Computed values

When IrLuSi [Pnma] is calculated with r2SCAN, the main component Vzz of the EFG tensor at Ir is -15.6 ×10²¹ V/m² and the EFG asymmetry parameter η at the Ir site is 0.80.
When Cu2HgSiTe2Se2 [Fmm2] is calculated with r2SCAN+rVV10, the main component Vzz of the EFG tensor at Hg is -17.9 ×10²¹ V/m² and the EFG asymmetry parameter η at the Hg site is 0.49.